Crystal; Symmetry; System; Theory; Remark; Surface energy [J/m2]; lab value
BeCdSn2P4; I-4; (100) surface, 8.5 Å film; PBE+D3; doubtful: it includes the strain energy of another functional's geometry; 1.0; -
L12 Fe₃Ge (111); -; film 8.4 angstroms in thickness; DFT (LDA); doubtful: it includes the strain energy of another functional's geometry; 2.1; -
MnCoF₄ (100); Cmmm, #65; film 6.7 angstroms in thickness; DFT (r2SCAN); "not the ground state; doubtful: it includes the strain energy of another functional's geometry"; 0.6; -
SnSiO4; P-421m; (100) surface, 4.5 Å film; MACE-MPA-0+D3(BJ) (machine-learned potential); -; 0.7; -
MnNi₂ (110); I4/mmm, #139; film 3.7 angstroms in thickness; DFT-PBE; -; 1.9; -
low quartz (SiO₂); -; (0001) surface plane, film 5.5 angstroms in thickness; DFT-PBE; doubtful: it includes the strain energy of another functional's geometry; 2.2; SiO2 (quartz, P3121): mean surface energy = 0.78 J/m² (powder)
NbCo₃ (0001); P6₃/mmc, #194; film 6.2 angstroms in thickness; DFT-PBE; -; 2.6; -
ordered SrHf₀.₅Zr₀.₅O₃ (001); P2₁/c, #14; film 8.8 angstroms in thickness; DFT-PBEsol; doubtful: it includes the strain energy of another functional's geometry; 1.3; -
ordered Ta₀.₅Nb₀.₅N (112̄0); P6̄m2, #187; film 7.4 angstroms in thickness; DFT-PBE; -; 2.9; -
ω-Ti (112̄0); -; film 6.8 angstroms in thickness; PW91; -; 2.2; Ti (phase not stated): mean surface energy = 1.69 J/m² (at the melting point)
InLiO (110); P4/mmm, #123; film 8.3 angstroms in thickness; DFT-PBE; doubtful: it includes the strain energy of another functional's geometry; 0.3; -
zinc-blende GaSb (110); F4̄3m, #216; film 17.1 angstroms in thickness; PET-OMat-S+D3(BJ) (machine-learned potential); -; 0.7; -
CsKS (110); F4̄3m, #216; film 10.9 angstroms in thickness; DFT-PBEsol; -; 0.2; -
ordered Hg₀.₂₅Mg₀.₇₅S₀.₅Se₀.₅ (112̄0); P3m1, #156; film 6.2 angstroms in thickness; DFT (r2SCAN); -; 0.5; -
TiMoN; Imma; (100) surface, 4.1 Å film; MACE-MPA-0 (machine-learned potential); -; 2.1; -
beta-BaZn₂P₂ (100); -; film 4.0 angstroms in thickness; DFT (r2SCAN); -; 0.7; -